Simulation summary

r²SCAN gives the two-terminal structure with fcc Ir(111) leads joined by a bcc Mo(110) film of 7 atomic layers (stack listed bottom to top, 15:14:15 surface unit cells, maximum strain 1.4%, twist between close-packed rows of successive crystals 11° then 11°, leads aligned) (remark: an idealized interface) an interlayer distance between the lower Ir and Mo of 2.29 Å and a shortest Ir–Mo distance across the interface between the lower Ir and the Mo layer of 2.48 Å.
r²SCAN predicts that the CsCl-type RhAl(110) / N-terminated rock-salt TaN(111) (7 atomic planes) / CsCl-type RhAl(110) junction (written from the bottom layer up, lattice-matched with 8:12:8 surface cells, strains up to 2.9%, close-packed rows misoriented by 7° at the lower interface and 7° at the upper) (remark: an idealized interface; a layer is distorted or partly rebuilt) has an interfacial separation between TaN and the overlying RhAl of 1.94 Å, a minimum N-Al distance at the interface between the TaN and the upper RhAl of 1.94 Å, a minimum N-Rh distance at the interface between the TaN and the upper RhAl of 2.17 Å, a minimum Ta-Al distance at the interface between the TaN and the upper RhAl of 3.07 Å and a minimum Ta-Rh distance at the interface between the TaN and the upper RhAl of 2.76 Å.
r²SCAN predicts that the hcp Ru(0001) / Mo-terminated A15 Mo3Si(001) junction (listed from the bottom up, matched at 15:4 surface cells, strained by up to 1.1%, each crystal's close-packed rows turned from the last one's by 14°) (remark: an idealized interface) has an interface interlayer spacing, Ru below, Mo3Si above of 0.19 Å, a smallest Ru–Si spacing between the lower Ru and the upper Mo3Si of 2.36 Å and a smallest Ru–Mo spacing between the lower Ru and the upper Mo3Si of 2.50 Å.
r²SCAN gives the fcc Cu(111) / CrB-type HfAl(001) junction (listed from the bottom up, matched at 19:6 surface cells, strained by up to 1.7%, each crystal's close-packed rows turned from the last one's by 10°) (remark: an idealized interface) an interface interlayer spacing, Cu below, HfAl above of 2.20 Å, a smallest Cu–Al spacing between the lower Cu and the upper HfAl of 2.37 Å and a smallest Cu–Hf spacing between the lower Cu and the upper HfAl of 2.56 Å.
r²SCAN gives the C11b MoSi2(110) / 4 atomic planes of hcp Ru(0001) / C11b MoSi2(110) junction (bottom-up, matched 1:3:1 in-plane cells, ≤ 2.4% lattice strain, aligned close-packed directions) (remark: an idealized interface) an interlayer spacing (between the lower MoSi2 and the Ru) of 2.18 Å, a minimum Si–Ru separation between the underlying MoSi2 and the Ru film of 2.35 Å and a minimum Mo–Ru separation between the underlying MoSi2 and the Ru film of 2.70 Å.
r²SCAN predicts that the bcc W(110)/N-terminated NaCl-type TiN(111) (3 atomic layers)/bcc W(110) stack (bottom-up, matched 10:9:10 in-plane cells, ≤ 1.3% lattice strain, aligned close-packed directions) (remark: an idealized interface) has a d between TiN and overlying tungsten of 1.26 Å, a shortest N-W contact at the top W-on-TiN interface of 2.07 Å and a shortest Ti-W contact at the top W-on-TiN interface of 2.78 Å.
r²SCAN predicts that the fcc Cu(111) / 7 atomic planes of bcc Mo(110) / fcc Cu(111) junction (listed from the bottom up, matched at 10:8:10 surface cells, strained by up to 1.1%, each crystal's close-packed rows turned from the last one's by 6° then 6°, the two leads aligned) (remark: an idealized interface) has an interlayer distance between the lower Cu and Mo of 2.26 Å and a shortest Cu–Mo distance across the interface between the lower Cu and the Mo layer of 2.63 Å.
r²SCAN predicts that the CsCl-type RhAl(110) / N-terminated rock-salt TiN(111) (7 atomic planes) / CsCl-type RhAl(110) junction (written from the bottom layer up, lattice-matched with 6:10:6 surface cells, strains up to 1.7%, close-packed rows misoriented by 19° at the lower interface and 19° at the upper) (remark: an idealized interface) has an interfacial separation between TiN and the overlying RhAl of 1.74 Å, a minimum N-Al distance at the interface between the TiN and the upper RhAl of 1.88 Å, a minimum N-Rh distance at the interface between the TiN and the upper RhAl of 2.06 Å, a minimum Ti-Al distance at the interface between the TiN and the upper RhAl of 2.79 Å and a minimum Ti-Rh distance at the interface between the TiN and the upper RhAl of 2.91 Å.